Calculated properties

NaLa2C3O9F (P-6m2), substitutional S on the O site (SO) (3-fold site), site fraction 1/27
functional: HSE06
calculated largest eigenvalue gap in the neighborhood of the Fermi level: 5.150 eV
calculated energy gap between occupied and unoccupied states: 5.150 eV

Cs2PoBr6 (Fm-3m), substitutional In on the Po site (InPo), site fraction 1/4
functional: PBEsol
remark: doubtful: the moment doesn't fit the electron count, so bands are partly filled on this k-mesh
calculated largest eigenvalue gap in the neighborhood of the Fermi level: 2.336 eV
calculated energy gap between occupied and unoccupied states: 0.000 eV